Simulation summary

The (100) surface of TaWSi4 (C2/m) (8.0 Å film) was studied in DFT (PBEsol), where its average nearest-neighbor distance equals 2.560 angstrom, its film thickness (nucleus to nucleus) equals 6.417 angstrom and its minimum distance between any two atoms equals 2.535 angstrom.

Within DFT (PBEsol), a neutral As-on-Ga antisite in rhombohedral GaBAs$_{2}$ (R3m) (28-atom cell, from the pure elements) is found to have a ΔE$_{f}$ of 1.89 eV.

Within hybrid DFT (HSE06), rhombohedral ordered CdS0.25Se0.25Te0.5 (R3m) is found to have a calculated bandgap of 0.91 eV.

An atomically thin sheet of ZrSn$_{2}$Se$_{6}$ was studied in WC, where its ionization potential equals 5.92 eV.

Within PET-OMat-S (machine-learned potential), a neutral Se-on-S antisite (site 2 of 3) in monoclinic Pt$_{3}$TeS$_{3}$Se$_{2}$ (Cm) (27-atom cell, from the pure elements) (remark: doubtful: it includes the strain energy of another functional's geometry) is found to have a ΔE$_{f}$ of -0.01 eV.

The neutral Zn vacancy in hexagonal MgZn (P6$_{3}$/mmc) (36-atom cell, Zn-rich) was studied in MACE-MPA-0 (machine-learned potential), where its ΔE$_{f}$ equals 0.47 eV.

A neutral vacant magnesium site in CuMgO3 (R-3) (40-atom cell) was studied in SCAN, where its net spin magnetic moment per cell equals 6 μ_B and its largest on-site spin moment equals 0.865 μ_B.

Within MACE-MPA-0 (machine-learned potential), RuNiSi4 (P4/mmm) (remark: doubtful: it relaxed to a cell whose proportions differ from the given one's by over 8%; without LO-TO splitting) is found to have a highest Γ-point phonon frequency of 394 cm⁻¹.